DFT results

Task: estimate the r²SCAN+rVV10 result for WTiMo2Se8 in Pm (remark: doubtful: it includes the strain energy of another functional's geometry).
Answer: ΔHf -0.71 eV/atom

Q: What does DFT-PBEsol give for Cs3LuBr6 in Fm-3m (at 1.5 GPa)?
A: The CBM effective mass is 0.36 m_0.

Task: estimate the PW91 result for WMoN2 in No. 44 (uniaxial strain ∥ [010]: +2.4%).
Answer: calculated Eg 0.00 eV

Task: estimate the DFT-PBE result for hafnium titanate in No. 123.
Answer: atomic volume 10.2 A^3/atom